Relaxed structures from a DFT study of Mo(acac)3 adsorbed on Mo(110) precovered with 6.8 O per nm²

They can include metastable forms and reference structures, such as a clean host or a free molecule. Learned potentials proposed many of the starting structures, and made any amorphous part.

A slab (C15H21Mo101O18), relaxed in rev-vdW-DF2 with the first 50 atoms held:
155
Lattice="13.6343 0 0 -4.5448 12.8545 0 0 0 27.5" pbc="T T F"
Mo 0 0 6
Mo 2.727 0 6
Mo 5.454 0 6
Mo 8.181 0 6
Mo 10.907 0 6
Mo -0.909 2.571 6
Mo 1.818 2.571 6
Mo 4.545 2.571 6
Mo 7.272 2.571 6
Mo 9.998 2.571 6
Mo -1.818 5.142 6
Mo 0.909 5.142 6
Mo 3.636 5.142 6
Mo 6.363 5.142 6
Mo 9.089 5.142 6
Mo -2.727 7.713 6
Mo 0 7.713 6
Mo 2.727 7.713 6
Mo 5.454 7.713 6
Mo 8.181 7.713 6
Mo -3.636 10.284 6
Mo -0.909 10.284 6
Mo 1.818 10.284 6
Mo 4.545 10.284 6
Mo 7.272 10.284 6
Mo 0.909 1.286 8.226
Mo 3.636 1.286 8.226
Mo 6.363 1.286 8.226
Mo 9.089 1.286 8.226
Mo 11.816 1.286 8.226
Mo 0 3.856 8.226
Mo 2.727 3.856 8.226
Mo 5.454 3.856 8.226
Mo 8.181 3.856 8.226
Mo 10.907 3.856 8.226
Mo -0.909 6.427 8.226
Mo 1.818 6.427 8.226
Mo 4.545 6.427 8.226
Mo 7.272 6.427 8.226
Mo 9.999 6.427 8.226
Mo -1.818 8.998 8.226
Mo 0.909 8.998 8.226
Mo 3.636 8.998 8.226
Mo 6.363 8.998 8.226
Mo 9.089 8.998 8.226
Mo -2.727 11.569 8.226
Mo 0 11.569 8.226
Mo 2.727 11.569 8.226
Mo 5.454 11.569 8.226
Mo 8.181 11.569 8.226
Mo 2.708 0.02 10.439
Mo -0.876 2.547 10.426
Mo 1.819 2.632 10.39
Mo 4.519 2.594 10.44
Mo 7.273 2.563 10.415
Mo 10.034 2.552 10.444
Mo 3.652 5.186 10.428
Mo -0.014 7.711 10.434
Mo -0.926 10.296 10.435
Mo 4.537 10.288 10.445
Mo 7.283 10.278 10.439
Mo 9.078 12.849 10.447
Mo 5.451 0.015 10.497
Mo 8.194 0.007 10.491
Mo -1.813 5.136 10.466
Mo 0.898 5.139 10.464
Mo 6.355 5.135 10.468
Mo 9.085 5.14 10.469
Mo 2.722 7.707 10.472
Mo 5.45 7.736 10.482
Mo 8.187 7.698 10.482
Mo 10.901 7.723 10.512
Mo 1.817 10.273 10.494
Mo 9.991 10.289 10.473
Mo 6.381 12.848 10.453
Mo 0.982 1.373 12.539
Mo 10.956 3.771 12.546
Mo 8.996 1.259 12.648
Mo 3.607 1.375 12.573
Mo -0.055 3.767 12.621
Mo 8.266 3.836 12.638
Mo 5.545 3.895 12.633
Mo 6.291 8.966 12.598
Mo 0.819 9.123 12.617
Mo 6.302 1.318 12.671
Mo 2.8 3.987 12.703
Mo -0.838 6.408 12.726
Mo 10.01 6.407 12.723
Mo 1.718 6.454 12.718
Mo 4.49 6.47 12.709
Mo 7.268 6.45 12.719
Mo -1.842 8.992 12.703
Mo 2.752 11.549 12.716
Mo 5.49 11.484 12.654
Mo 8.156 11.511 12.668
Mo -2.731 11.582 12.672
Mo -0.05 11.648 12.661
Mo 11.761 1.224 12.807
Mo 3.572 8.984 12.78
Mo 8.986 9.003 12.791
O 10.294 0.229 13.836
O 4.817 0.446 13.842
O 9.756 4.669 13.84
O 7.603 0.397 13.874
O 6.972 4.738 13.85
O 4.296 4.8 13.889
O 8.672 7.271 13.937
O -2.15 7.379 13.904
O 5.92 7.432 13.873
O 3.086 7.458 13.939
O 4.115 10.565 13.898
O 1.241 10.653 13.868
O 0.776 2.636 14.342
O -0.712 4.962 14.281
C 1.727 4.888 14.579
Mo 0.214 0.297 14.654
C 1.917 3.405 14.667
C 0.439 5.642 14.669
O -2.753 11.756 14.738
O 8.13 11.474 14.78
C -2.707 10.376 14.853
O 12.21 1.488 15.016
C 8.389 10.135 15.011
C 9.7 9.636 15.056
H 2.509 5.398 15.155
H 6.291 9.759 15.375
H -0.602 10.478 15.402
H 10.361 3.421 15.489
H 9.821 8.633 15.473
H 2.962 1.798 15.662
H 9.624 1.817 15.667
H -1.364 8.879 15.676
C -1.522 9.963 15.704
C 2.734 2.865 15.81
H 7.374 8.388 15.776
C 7.277 9.48 15.779
H 3.678 3.421 15.889
C 0.252 6.455 15.931
H -0.719 6.963 15.906
H 1.057 7.195 16.043
C 10.35 2.514 16.115
C 11.697 1.883 16.157
O 0.649 0.504 16.672
H -1.749 10.253 16.747
H 2.179 2.97 16.76
H 0.27 5.782 16.808
H 7.315 9.849 16.82
H 10.013 2.786 17.122
C 12.375 1.743 17.372
C -0.026 1.112 17.585
H 11.875 2.157 18.246
H 1.576 1.581 18.921
C 0.592 1.088 18.955
H 0.77 0.045 19.259
H -0.034 1.585 19.704

A slab (C15H21Mo101O18), relaxed in rev-vdW-DF2 with the first 50 atoms held:
155
Lattice="13.6343 0 0 -4.5448 12.8545 0 0 0 27.5" pbc="T T F"
Mo 0 0 6
Mo 2.727 0 6
Mo 5.454 0 6
Mo 8.181 0 6
Mo 10.907 0 6
Mo -0.909 2.571 6
Mo 1.818 2.571 6
Mo 4.545 2.571 6
Mo 7.272 2.571 6
Mo 9.998 2.571 6
Mo -1.818 5.142 6
Mo 0.909 5.142 6
Mo 3.636 5.142 6
Mo 6.363 5.142 6
Mo 9.089 5.142 6
Mo -2.727 7.713 6
Mo 0 7.713 6
Mo 2.727 7.713 6
Mo 5.454 7.713 6
Mo 8.181 7.713 6
Mo -3.636 10.284 6
Mo -0.909 10.284 6
Mo 1.818 10.284 6
Mo 4.545 10.284 6
Mo 7.272 10.284 6
Mo 0.909 1.286 8.226
Mo 3.636 1.286 8.226
Mo 6.363 1.286 8.226
Mo 9.089 1.286 8.226
Mo 11.816 1.286 8.226
Mo 0 3.856 8.226
Mo 2.727 3.856 8.226
Mo 5.454 3.856 8.226
Mo 8.181 3.856 8.226
Mo 10.907 3.856 8.226
Mo -0.909 6.427 8.226
Mo 1.818 6.427 8.226
Mo 4.545 6.427 8.226
Mo 7.272 6.427 8.226
Mo 9.999 6.427 8.226
Mo -1.818 8.998 8.226
Mo 0.909 8.998 8.226
Mo 3.636 8.998 8.226
Mo 6.363 8.998 8.226
Mo 9.089 8.998 8.226
Mo -2.727 11.569 8.226
Mo 0 11.569 8.226
Mo 2.727 11.569 8.226
Mo 5.454 11.569 8.226
Mo 8.181 11.569 8.226
Mo 4.511 2.585 10.44
Mo 7.233 2.569 10.428
Mo 9.974 2.58 10.446
Mo 12.714 2.566 10.43
Mo 6.397 5.116 10.44
Mo 9.091 5.133 10.43
Mo 11.767 5.138 10.414
Mo -2.653 7.723 10.449
Mo 8.229 7.681 10.428
Mo 1.874 10.27 10.436
Mo 5.457 0.008 10.461
Mo 8.191 0 10.483
Mo 10.915 0.009 10.479
Mo 1.819 2.575 10.458
Mo 3.646 5.135 10.472
Mo 0.868 5.151 10.452
Mo 0.019 7.691 10.52
Mo 2.767 7.657 10.478
Mo 5.479 7.674 10.46
Mo -3.597 10.261 10.472
Mo -0.858 10.287 10.463
Mo 4.583 10.266 10.466
Mo 7.309 10.258 10.468
Mo -4.539 12.85 10.462
Mo -1.816 12.844 10.47
Mo -0.133 3.85 12.541
Mo 6.313 1.202 12.626
Mo 8.132 3.759 12.624
Mo 7.38 6.468 12.649
Mo 10.105 6.519 12.586
Mo 6.564 8.986 12.594
Mo 9.301 9.036 12.622
Mo 1.097 9.071 12.59
Mo 2.819 11.498 12.649
Mo 3.598 1.228 12.687
Mo 9.012 1.241 12.675
Mo 11.71 1.236 12.654
Mo 0.826 1.252 12.707
Mo 5.38 3.767 12.749
Mo 10.849 3.806 12.664
Mo 2.589 3.859 12.65
Mo -0.891 6.273 12.75
Mo 4.676 6.337 12.68
Mo 1.859 6.396 12.733
Mo 3.829 8.978 12.718
Mo 0.129 11.505 12.691
Mo 5.556 11.511 12.71
Mo 8.276 11.548 12.716
Mo -2.61 11.564 12.706
Mo -1.555 8.994 12.854
O 7.615 0.291 13.842
O 1.108 3.003 13.829
O 4.958 0.292 13.862
O 2.166 0.358 13.9
O 10.325 0.355 13.897
O 13.037 0.358 13.892
O 3.838 2.896 13.855
O 3.323 7.322 13.855
O 6.863 10.528 13.875
O 4.091 10.562 13.911
O 9.593 10.581 13.889
O -1.266 10.747 13.942
O 0.392 6.808 14.319
O 11.037 6.449 14.54
Mo 9.157 5.191 14.61
C -0.004 8.143 14.575
H 1.963 9.234 14.584
O 7.77 3.689 14.692
O 7.488 6.457 14.725
C 6.369 3.648 14.849
O 10.694 3.829 14.921
C 6.149 6.229 14.933
C 5.635 4.899 14.961
C -2.54 7.741 15.02
C -1.32 8.408 15.121
C 1.103 8.939 15.243
H -0.514 2.786 15.371
H 4.648 4.795 15.421
H 8.97 7.995 15.44
H 5.772 8.31 15.427
H 11.948 1.474 15.576
H 6.507 1.63 15.62
H -1.389 9.348 15.668
H 0.721 9.868 15.682
C 5.54 7.3 15.8
H 4.919 2.402 15.873
C 6.001 2.575 15.856
H 4.453 7.192 15.875
C 9.953 8.229 15.869
C 12.3 2.424 16.009
H 1.58 8.305 16.008
H 10.02 9.317 15.995
C 11.188 3.405 16.069
O 9.014 5.365 16.69
H 5.987 7.204 16.806
H 6.333 2.901 16.859
H 10.005 7.742 16.858
H 12.697 2.219 17.011
C 10.7 3.809 17.314
C 9.668 4.72 17.585
H 11.185 3.352 18.174
C 9.268 5.01 19.006
H 8.187 4.839 19.12
H 9.45 6.072 19.231
H 9.812 4.391 19.728

A slab (C15H21Mo101O18), relaxed in rev-vdW-DF2 with the first 50 atoms held:
155
Lattice="13.6343 0 0 -4.5448 12.8545 0 0 0 27.5" pbc="T T F"
Mo 0 0 6
Mo 2.727 0 6
Mo 5.454 0 6
Mo 8.181 0 6
Mo 10.907 0 6
Mo -0.909 2.571 6
Mo 1.818 2.571 6
Mo 4.545 2.571 6
Mo 7.272 2.571 6
Mo 9.998 2.571 6
Mo -1.818 5.142 6
Mo 0.909 5.142 6
Mo 3.636 5.142 6
Mo 6.363 5.142 6
Mo 9.089 5.142 6
Mo -2.727 7.713 6
Mo 0 7.713 6
Mo 2.727 7.713 6
Mo 5.454 7.713 6
Mo 8.181 7.713 6
Mo -3.636 10.284 6
Mo -0.909 10.284 6
Mo 1.818 10.284 6
Mo 4.545 10.284 6
Mo 7.272 10.284 6
Mo 0.909 1.286 8.226
Mo 3.636 1.286 8.226
Mo 6.363 1.286 8.226
Mo 9.089 1.286 8.226
Mo 11.816 1.286 8.226
Mo 0 3.856 8.226
Mo 2.727 3.856 8.226
Mo 5.454 3.856 8.226
Mo 8.181 3.856 8.226
Mo 10.907 3.856 8.226
Mo -0.909 6.427 8.226
Mo 1.818 6.427 8.226
Mo 4.545 6.427 8.226
Mo 7.272 6.427 8.226
Mo 9.999 6.427 8.226
Mo -1.818 8.998 8.226
Mo 0.909 8.998 8.226
Mo 3.636 8.998 8.226
Mo 6.363 8.998 8.226
Mo 9.089 8.998 8.226
Mo -2.727 11.569 8.226
Mo 0 11.569 8.226
Mo 2.727 11.569 8.226
Mo 5.454 11.569 8.226
Mo 8.181 11.569 8.226
Mo 0.004 0.001 10.446
Mo -0.908 2.564 10.441
Mo 1.814 2.578 10.442
Mo 7.24 2.567 10.442
Mo 9.984 2.579 10.446
Mo 6.394 5.117 10.436
Mo 9.089 5.125 10.42
Mo 11.777 5.136 10.424
Mo 0.874 5.155 10.449
Mo -2.653 7.723 10.444
Mo 8.233 7.687 10.43
Mo -1.812 12.849 10.435
Mo 5.466 0.002 10.47
Mo 8.192 0.005 10.476
Mo 10.911 0.014 10.475
Mo 4.512 2.58 10.46
Mo 3.645 5.138 10.47
Mo 0.021 7.681 10.483
Mo 2.769 7.666 10.482
Mo 5.483 7.676 10.451
Mo -3.593 10.264 10.492
Mo -0.86 10.289 10.456
Mo 1.855 10.267 10.473
Mo 4.573 10.273 10.471
Mo 7.303 10.263 10.466
Mo -0.12 3.847 12.534
Mo 6.326 1.198 12.632
Mo 3.607 1.264 12.635
Mo 8.155 3.78 12.639
Mo 2.608 3.863 12.645
Mo 7.386 6.464 12.644
Mo 10.109 6.481 12.556
Mo 1.064 9.05 12.607
Mo 6.557 8.992 12.585
Mo 0.877 1.218 12.68
Mo 9.013 1.234 12.668
Mo 11.715 1.237 12.656
Mo 10.862 3.793 12.672
Mo -0.866 6.321 12.749
Mo 4.688 6.327 12.688
Mo 1.87 6.412 12.725
Mo 3.887 8.958 12.734
Mo 9.3 9.013 12.664
Mo 2.803 11.479 12.717
Mo 5.528 11.504 12.717
Mo -2.656 11.572 12.651
Mo 0.023 11.554 12.725
Mo 8.254 11.553 12.692
Mo 5.423 3.805 12.755
Mo -1.582 8.979 12.81
O 3.858 2.889 13.835
O 1.139 2.955 13.802
O 7.619 0.331 13.872
O 4.889 0.371 13.87
O 10.34 0.354 13.892
O 13.088 0.366 13.869
O 3.335 7.333 13.864
O 4.12 10.531 13.936
O 6.862 10.529 13.874
O 1.366 10.559 13.9
O 9.594 10.624 13.851
O -1.409 10.716 13.938
O 11.148 6.54 14.429
O 0.432 6.553 14.44
Mo 9.218 5.264 14.618
O 7.843 3.747 14.716
O 7.522 6.496 14.726
C -2.369 7.927 14.747
C 6.436 3.686 14.859
O 10.756 3.903 14.926
C 6.187 6.255 14.945
C 5.685 4.92 14.984
C 0.198 7.655 15.165
C -1.021 8.331 15.156
H -0.502 2.718 15.342
H 9.176 8.214 15.337
H 5.768 8.334 15.423
H 4.704 4.805 15.454
H 11.86 1.511 15.604
H 6.589 1.655 15.601
H 2.28 7.962 15.626
C 10.196 8.422 15.701
H -1.008 9.265 15.72
C 6.077 2.593 15.848
C 5.575 7.323 15.813
H -3.348 9.507 15.839
H 4.995 2.412 15.858
H 4.494 7.186 15.919
C 12.303 2.435 16.009
C 11.277 3.508 16.071
C 1.293 8.09 16.088
H 1.16 9.134 16.394
O 9.181 5.552 16.683
H 10.31 7.915 16.676
H 6.05 7.252 16.807
H 6.402 2.909 16.856
H 12.708 2.22 17.004
H 1.261 7.45 16.988
C 10.896 4.027 17.31
C 9.908 4.987 17.578
H 11.419 3.613 18.17
C 9.633 5.416 18.992
H 9.806 6.499 19.087
H 8.572 5.242 19.226
H 10.257 4.886 19.72

A slab (C15H21Mo101O18), relaxed in rev-vdW-DF2 with the first 50 atoms held:
155
Lattice="13.6343 0 0 -4.5448 12.8545 0 0 0 27.5" pbc="T T F"
Mo 0 0 6
Mo 2.727 0 6
Mo 5.454 0 6
Mo 8.181 0 6
Mo 10.907 0 6
Mo -0.909 2.571 6
Mo 1.818 2.571 6
Mo 4.545 2.571 6
Mo 7.272 2.571 6
Mo 9.998 2.571 6
Mo -1.818 5.142 6
Mo 0.909 5.142 6
Mo 3.636 5.142 6
Mo 6.363 5.142 6
Mo 9.089 5.142 6
Mo -2.727 7.713 6
Mo 0 7.713 6
Mo 2.727 7.713 6
Mo 5.454 7.713 6
Mo 8.181 7.713 6
Mo -3.636 10.284 6
Mo -0.909 10.284 6
Mo 1.818 10.284 6
Mo 4.545 10.284 6
Mo 7.272 10.284 6
Mo 0.909 1.286 8.226
Mo 3.636 1.286 8.226
Mo 6.363 1.286 8.226
Mo 9.089 1.286 8.226
Mo 11.816 1.286 8.226
Mo 0 3.856 8.226
Mo 2.727 3.856 8.226
Mo 5.454 3.856 8.226
Mo 8.181 3.856 8.226
Mo 10.907 3.856 8.226
Mo -0.909 6.427 8.226
Mo 1.818 6.427 8.226
Mo 4.545 6.427 8.226
Mo 7.272 6.427 8.226
Mo 9.999 6.427 8.226
Mo -1.818 8.998 8.226
Mo 0.909 8.998 8.226
Mo 3.636 8.998 8.226
Mo 6.363 8.998 8.226
Mo 9.089 8.998 8.226
Mo -2.727 11.569 8.226
Mo 0 11.569 8.226
Mo 2.727 11.569 8.226
Mo 5.454 11.569 8.226
Mo 8.181 11.569 8.226
Mo 7.245 2.569 10.429
Mo 9.981 2.574 10.444
Mo 12.723 2.568 10.431
Mo 9.086 5.134 10.442
Mo 11.77 5.137 10.417
Mo -2.662 7.725 10.446
Mo 2.773 7.661 10.443
Mo 5.505 7.666 10.433
Mo 8.23 7.674 10.431
Mo 1.865 10.267 10.435
Mo 5.461 0.009 10.457
Mo 10.919 0.003 10.478
Mo 1.824 2.568 10.452
Mo 4.514 2.582 10.456
Mo 3.666 5.124 10.501
Mo 6.384 5.113 10.492
Mo 0.889 5.155 10.473
Mo -0.002 7.716 10.483
Mo 4.592 10.249 10.467
Mo -3.602 10.26 10.474
Mo -0.87 10.297 10.46
Mo 7.317 10.251 10.476
Mo -4.537 12.846 10.458
Mo -1.817 12.843 10.466
Mo 3.65 12.846 10.479
Mo -0.105 3.845 12.544
Mo 6.333 1.205 12.632
Mo 11.728 1.226 12.645
Mo 8.172 3.742 12.632
Mo 1.805 6.446 12.633
Mo 10.1 6.5 12.585
Mo 6.567 8.939 12.614
Mo 1.122 9.004 12.575
Mo 3.846 8.98 12.61
Mo 9.31 9.023 12.622
Mo 2.819 11.491 12.646
Mo 3.619 1.235 12.697
Mo 9.033 1.228 12.674
Mo 0.856 1.266 12.704
Mo 2.642 3.839 12.722
Mo 10.882 3.797 12.663
Mo -0.902 6.299 12.729
Mo 4.596 6.423 12.703
Mo 7.341 6.449 12.718
Mo 0.149 11.514 12.687
Mo 5.576 11.497 12.711
Mo 8.289 11.544 12.716
Mo -2.596 11.567 12.704
Mo 5.457 3.678 12.781
Mo -1.524 8.998 12.865
O 7.635 0.272 13.837
O 3.12 5.559 13.847
O 4.975 0.292 13.871
O 10.344 0.342 13.893
O 2.186 0.36 13.899
O 13.06 0.358 13.879
O 3.908 2.856 13.907
O 1.118 2.996 13.855
O 4.103 10.53 13.874
O 6.883 10.5 13.866
O 9.61 10.576 13.88
O -1.244 10.75 13.939
O 0.36 6.787 14.326
O 11.026 6.464 14.539
Mo 9.214 5.162 14.624
C -0.015 8.122 14.595
H 2.019 9.037 14.637
O 7.982 3.525 14.767
C 6.125 5.951 14.797
O 7.469 6.336 14.766
O 10.78 3.831 14.923
C 5.802 4.552 15.035
C -2.552 7.755 15.025
C 6.646 3.437 15.073
C -1.327 8.41 15.137
C 1.11 8.885 15.276
H -0.436 2.753 15.38
H 4.801 4.388 15.442
H 5.548 7.979 15.364
H 8.953 7.984 15.427
H 11.999 1.463 15.569
H 4.258 6.754 15.607
H 0.783 9.87 15.629
H 6.863 1.363 15.65
C 5.34 6.939 15.653
H -1.386 9.351 15.683
H 5.225 2.041 15.901
C 6.3 2.257 15.939
C 9.931 8.239 15.861
C 12.367 2.403 16.01
H 9.981 9.329 15.977
C 11.274 3.405 16.07
H 1.482 8.274 16.118
O 9.092 5.352 16.702
H 5.67 6.805 16.7
H 9.98 7.761 16.854
H 12.754 2.185 17.012
H 6.574 2.516 16.979
C 10.81 3.829 17.317
C 9.779 4.737 17.595
H 11.311 3.384 18.175
C 9.407 5.052 19.018
H 8.346 4.811 19.179
H 9.52 6.132 19.199
H 10.018 4.5 19.742
